When the reaction O-H* + SnBr4 → O-SnBr3* + HBr (first ligand exchange) on InGaZnO₄ (amorphous, OH coverage 6.9 nm⁻²) (1.16 nm² cell) is calculated with rev-vdW-DF2//r2SCAN+rVV10 (remark: r2SCAN+rVV10 missed its lab check on barriers; a higher saddle may lie on the way; a lower path may exist; no saddle was found; one patch of a glass that a learned potential made; other bonds change too), the activation barrier (from the adsorbed state) is 1.17 eV and the overall barrier (largest rise from any state to a later one, desorption included) is 1.17 eV.
When Ti substituting for Ru at the Σ5 (210)[001] symmetric tilt grain boundary in CsCl-type RuAl (substituting for Ru 2.8 Å from the boundary plane, one solute atom per 1.19 nm²) is calculated with DFT-r2SCAN (remark: not checked against measurements), the segregation energy from a substitutional site in bulk RuAl (negative if bound) is -0.69 eV.
When the hydrogen–aluminum complex (Hᵢ–Al_Ge) in alpha-Ge (at the measured lattice, charge 0, Cs symmetry, local vibrational mode: the 3rd highest of 5) is calculated with DFT-PBEsol (remark: the cell may be too small), the harmonic wavenumber (64-site cell, one k-point) is 402 cm-1.
We ran DFT-r2SCAN on an added C atom (bonded to 5 Ti at 2.08 to 2.17 Å; in the electrode's outer plane) at C on N's site (in the electrode's outer plane) in a stack of monoclinic ZrO₂(010) sandwiched between TiN(001) electrodes with an excess of 5.5 O atoms/nm² (remark: one small model of the interface) and found that its Bader charge of C (ground state) is -1.71 e.
We ran r2SCAN+rVV10 on the band of the symmetric Ru-O stretch of O bonded to In and three Ru (mixed with the O-In stretch of In bonded to two C and O; one mode per cell) at the reacting site after the step InMe3 → InMe2* + Me* on Ru(0001) with hcp-site O at one-quarter-monolayer coverage in a (2×2) arrangement (1.0 nm² cell) (remark: not checked against measurements; the product may have lower forms) and found that its infrared intensity (per cell, field normal to the surface) is 52 km/mol.
When a surface Ir atom (bonded to 9 Ir, and to 2 C of the adsorbate; 0.3 Å above the adsorbate-free surface's top heavy atom; one of 2 alike) beside the adsorbed product of the step C5H5* → C5H4* + H* (earlier: Cp is adsorbed alone) on Ir(111) (clean surface) (coverage 0.98 per nm²) is calculated with r2SCAN on r2SCAN+rVV10 geometries (remark: the product may have lower forms), the Bader charge of Ir (ground state) is 0.02 e, the Bader charge of Ir (with the core hole, counting its charge) is -0.12 e and the range of the initial-state Ir 4f7/2 shifts over the like atoms (highest less lowest) is 0.22 eV.
When sphalerite-type AlN with Li and Ta occupying 8.33% and 8.33% of the cation sublattice, respectively (stress-free, one quasi-random Al40Li4Ta4N48 cell) is calculated with DFT-PBEsol (remark: not checked against measurements), the lattice constant a is 4.427 Å.
We ran DFT-r2SCAN on an O atom (bonded to 3 Ga at 1.85 to 1.92 Å) in amorphous In-Ga-Zn oxide (In:Ga:Zn = 2:3:1) (defect-free, quenched sample 7) (remark: such values missed their lab check; a learned potential made the glass) and found that its quadrupole coupling C_Q of ¹⁷O is 6.22 MHz and its field-gradient asymmetry η is 0.09.
When an O atom (bonded to C, and to Hf of the surface) of intact adsorbed EtCOOH on clean (1̄11) face of HfO₂ in the monoclinic phase (coverage 0.76 per nm²) is calculated with HSE06 ΔSCF on r2SCAN+rVV10 geometries (remark: its lab check passed, but had no case like this; at best metastable, as a reacted form is lower; a bond of the surface opens), the core-level O 1s binding energy (from the vacuum level of the adsorbate-free surface, calibrated to one measured line) is 536.37 eV and the core-level O 1s binding-energy shift (relative to the substrate's own line) is 0.89 eV.
When the decomposition of surface-bound H₂O to surface-bound OH and H on Rh(111) with 11.9 coadsorbed F atoms per nm² (1.01 nm² cell) is calculated with rev-vdW-DF2 (remark: not checked against measurements), the reaction energy (each species adsorbed separately) is 1.96 eV.
We ran PBEsol on HSE06 geometries on Co on Al's site in α-Al2O3 in R-3c (charge +1, spin 1/2, about C3 symmetry, nucleus: Al with 6 O at 1.84 to 1.98 Å, 2.8 Å from the atom with the most spin, mean of 3 alike) (remark: the sign means little, as η is near 1) and found that its quadrupole coupling eQVzz/h of ²⁷Al is -1.73 MHz.
We ran DFT-r2SCAN on a Zn atom (neighbours O at 1.89, 2.01, 2.02 and 2.03 Å; nearest metal Zn at 2.72 Å; 2.65 Å from the defect) at an O vacancy (charge +2; the missing O was bonded to 1 In and 3 Zn; nearest metals Zn at 1.9 Å, Zn at 2.3 Å, In at 2.3 Å, Zn at 2.6 Å and Zn at 2.9 Å) in amorphous indium zinc oxide with an atomic In:Zn ratio of 1:2 (remark: not checked against measurements; a learned potential made the glass; without the cell's charged background, about 0.2 eV higher per unit of positive charge; with the core hole its sign may differ) and found that its initial-state Zn 1s binding-energy shift (relative to its element's mean in the defect-free film) is 0.12 eV and its initial-state Zn 1s binding-energy shift (relative to the same atom without the defect) is -0.64 eV.